Q: What does r2SCAN give for orthorhombic Ti4GaN2 [Cmcm]?
A: The density is 5.43 g/cm³, the cohesive energy is 5.83 eV/atom and the states at Fermi level is 0.417 per eV per atom.

Task: estimate the a search for surface states (r²SCAN) result for triclinic PrB2O4Cl [P-1] (remark: 4f levels left out).
Answer: calculated semilocal surface band gap 5.53 eV

Q: What does r²SCAN+rVV10 give for the (20-3) surface of Ge5Se7 [C2/m]?
A: The surface energy is 0.24 J/m².

Q: What does r2SCAN give for Sb17S27 [P1] (remark: the magnetic order is undecided)?
A: The largest atomic moment is 0.09 μB, the magnetisation is 0.01 T and the size of the spin polarisation at Fermi level is 8 %.

Q: What does r²SCAN+rVV10 give for monoclinic ZrTiTe4 [P2/m]?
A: The volume is 29.2 Å³ per atom.

Task: estimate the r2SCAN result for tetragonal Zr4NbC5 [I4/mmm].
Answer: elongation of the equilibrium shape 1.06, flatness of the equilibrium shape 1, mean surface energy of the equilibrium shape 1.603 J/m², formation energy of a 5 nm particle -0.740 eV per atom and sphericity of the equilibrium shape 0.81

Task: estimate the r²SCAN+rVV10 result for rhombohedral GaSbTe2 [R3m].
Answer: calculated band gap 0.00 eV

Task: estimate the RPBE result for the (100) surface of Y4AlSe3 [Pm-3m].
Answer: adsorption energy of N by RPBE -0.68 eV

Task: estimate the r²SCAN+rVV10 result for Cd2ZnSe3 [Imm2].
Answer: density 5.55 g/cm³, energy above competing phases 7 meV/atom and cohesive energy 2.82 eV/atom

Q: What does r2SCAN give for the (310) surface of ScZr4N4 [I4/m]?
A: The work function is 2.64 eV.

Q: What does HSE06+D3 give for In4GeSe4 [Pa-3]?
A: The calculated band gap is 1.62 eV.

Q: What does r2SCAN give for the (110) surface of wurtzite-derived Mg2SbN3 [Cmc21]?
A: The surface energy is 1.76 J/m².

Q: What does HSE06 give for tetragonal MgCd2Zn2S5 [I-4m2]?
A: The calculated least direct gap is 2.76 eV.

Task: estimate the r2SCAN result for interstitial S in HfNb2C2 [Immm].
Answer: binding energy of one added S atom 1.64 eV, volume that one added S atom takes up 9.0 Å³ and change of the cell's net moment with one S atom added 0.00 μB

Q: What does the study of doping limits (r²SCAN+rVV10, against HSE06's band edges) give for trigonal Ge3TeSe2 [P3m1]?
A: The n-type doping limit below the conduction-band bottom is 0.586 eV and the p-type doping limit above the valence-band top is -0.50 eV.

Task: estimate the RPBE result for the (110) surface of Zr5Te4 [I4/m].
Answer: adsorption energy of whole NH3 in RPBE -0.66 eV

Task: estimate the r²SCAN+rVV10 result for L10 PtZn.
Answer: shear modulus 76 GPa and Young's modulus 203 GPa

Task: estimate the r²SCAN+rVV10 result for monoclinic MgInF5 [C2/c].
Answer: elongation of the equilibrium shape 1.494, flatness of the equilibrium shape 1.07, share of the equilibrium shape on its main form of face 45 %, mean surface energy of the equilibrium shape 0.68 J/m², formation energy of a 5 nm particle -3.181 eV per atom and sphericity of the equilibrium shape 0.88

Task: estimate the r²SCAN+rVV10 result for Sc2ZnN [P63/mmc].
Answer: net moment 0.00 μB per atom

Q: What does r2SCAN give for a (110) slab of cubic PbZn26O27 [F-43m]?
A: The surface energy is 0.96 J/m².

Task: estimate the r²SCAN, without spin-orbit coupling, over all directions result for monoclinic Li3Zn2SbO6 [C2/m].
Answer: mean electron mass 0.44 electron masses

Task: estimate the r2SCAN result for rhombohedral La2ZnNiO6 [R-3].
Answer: shear modulus 61 GPa and Young's modulus 164 GPa

Task: estimate the r2SCAN result for cubic Rh7As [Fm-3m].
Answer: net moment 0.00 μB per atom

Q: What does HSE06 give for Ba2MgH6 [P-3m1]?
A: The calculated least direct gap is 3.98 eV, the calculated band gap with spin-orbit coupling is 3.89 eV, the density is 4.02 g/cm³ and the energy above competing phases is -21 meV/atom.

Task: estimate the r2SCAN result for Mn4FeGe [Cm].
Answer: shear modulus 40 GPa and Young's modulus 103 GPa

Q: What does r2SCAN give for Zr3Al3C [Fd-3m]?
A: The energy of formation is -0.63 eV per atom.

Q: What does r2SCAN give for a neutral O vacancy in Mg2MnWO6 [R3]?
A: The change of the net moment by a vacancy is 0.00 μB.

Q: What does r2SCAN give for rhombohedral Ag24TeS7F8 [R3]?
A: The calculated band gap is 0.33 eV.

Q: What does r2SCAN give for a (023) slab of monoclinic Al7BN8 [Cm]?
A: The surface energy is 2.21 J/m².

Task: estimate the r2SCAN result for CuCd2GaTe4 [I-42m].
Answer: density 5.79 g/cm³, energy above competing phases 25 meV/atom and cohesive energy 2.68 eV/atom

Task: estimate the r2SCAN result for orthorhombic YAlN2 [Pna21].
Answer: shear modulus 57 GPa and Young's modulus 153 GPa

Q: What does r²SCANh give for TlCu7Ge8O8N8 [Cm]?
A: The calculated band gap is 2.36 eV.